Simulation summary

| Formula | System | Functional | Result |
|---|---|---|---|
| Fe–Cu pair (neutral atoms, isolated) | lowest electronic state found, spin-unrestricted | scalar-relativistic r2SCAN | ⟨S**2⟩ at r = 1.2 Å 3.76; ⟨S**2⟩ at r = 1.3 Å 8.77; ⟨S**2⟩ at r = 1.4 Å 8.78; ⟨S**2⟩ at r = 1.5 Å 8.78; ⟨S**2⟩ at r = 1.6 Å 8.78; ⟨S**2⟩ at r = 1.8 Å 8.79 |
| Be–S pair (neutral atoms, isolated) | lowest electronic state found, spin-unrestricted | scalar-relativistic r2SCAN | ⟨S**2⟩ at r = 1.3 Å 0.00; ⟨S**2⟩ at r = 1.4 Å 0.00; ⟨S**2⟩ at r = 1.5 Å 0.00 |
| an isolated pair of neutral N and As atoms | lowest electronic state found, spin-unrestricted | scalar-relativistic r2SCAN | ⟨S**2⟩ at r = 1.5 Å 0.00 |
| I–Ir pair (neutral atoms, isolated) | lowest electronic state found, spin-unrestricted | scalar-relativistic r2SCAN | ⟨S**2⟩ at r = 0.4 Å 2.00; ⟨S**2⟩ at r = 0.45 Å 0.00; ⟨S**2⟩ at r = 0.5 Å 0.00; ⟨S**2⟩ at r = 0.6 Å 2.01; ⟨S**2⟩ at r = 0.7 Å 0.00; ⟨S**2⟩ at r = 0.8 Å 0.00 |
| Nb–In pair (neutral atoms, isolated) | lowest electronic state found, spin-unrestricted | scalar-relativistic r2SCAN | ⟨S**2⟩ at r = 2.4 Å 12.01 |
| an isolated pair of neutral Pd and Xe atoms | lowest electronic state found, spin-unrestricted | scalar-relativistic r2SCAN | ⟨S**2⟩ at r = 2.4 Å 0.00 |
| an isolated pair of neutral Ga and Br atoms | lowest electronic state found, spin-unrestricted | scalar-relativistic r2SCAN | ⟨S**2⟩ at r = 1.2 Å 0.00; ⟨S**2⟩ at r = 1.3 Å 0.00; ⟨S**2⟩ at r = 1.4 Å 0.00; ⟨S**2⟩ at r = 1.5 Å 0.00; ⟨S**2⟩ at r = 1.6 Å 0.00; ⟨S**2⟩ at r = 1.8 Å 0.00 |
| Ti–Zr pair (neutral atoms, isolated) | lowest electronic state found, spin-unrestricted | scalar-relativistic r2SCAN | ⟨S**2⟩ at r = 0.25 Å 2.01; ⟨S**2⟩ at r = 0.3 Å 2.01; ⟨S**2⟩ at r = 0.35 Å 6.01; ⟨S**2⟩ at r = 0.4 Å 6.01; ⟨S**2⟩ at r = 0.45 Å 2.01; ⟨S**2⟩ at r = 0.5 Å 0.00 |
| Be–Ni pair (neutral atoms, isolated) | lowest electronic state found, spin-unrestricted | scalar-relativistic r2SCAN | ⟨S**2⟩ at r = 1.4 Å 0.00; ⟨S**2⟩ at r = 1.5 Å 0.00; ⟨S**2⟩ at r = 1.6 Å 0.00 |
| Rb–Mo pair (neutral atoms, isolated) | lowest electronic state found, spin-unrestricted | scalar-relativistic r2SCAN | ⟨S**2⟩ at r = 0.3 Å 0.75; ⟨S**2⟩ at r = 0.4 Å 0.75; ⟨S**2⟩ at r = 0.45 Å 0.76; ⟨S**2⟩ at r = 0.5 Å 0.76; ⟨S**2⟩ at r = 0.6 Å 0.76; ⟨S**2⟩ at r = 0.7 Å 0.76 |
| Rh–Tl pair (neutral atoms, isolated) | lowest electronic state found, spin-unrestricted | scalar-relativistic r2SCAN | ⟨S**2⟩ at r = 0.9 Å 0.00; ⟨S**2⟩ at r = 1 Å 2.02; ⟨S**2⟩ at r = 1.1 Å 2.44; ⟨S**2⟩ at r = 1.2 Å 2.05; ⟨S**2⟩ at r = 1.3 Å 0.00; ⟨S**2⟩ at r = 1.4 Å 0.00 |
| Ge–Tl pair (neutral atoms, isolated) | lowest electronic state found, spin-unrestricted | scalar-relativistic r2SCAN | ⟨S**2⟩ at r = 0.35 Å 1.76; ⟨S**2⟩ at r = 0.4 Å 0.75; ⟨S**2⟩ at r = 0.45 Å 0.76; ⟨S**2⟩ at r = 0.5 Å 0.76; ⟨S**2⟩ at r = 0.6 Å 0.75; ⟨S**2⟩ at r = 0.7 Å 0.75 |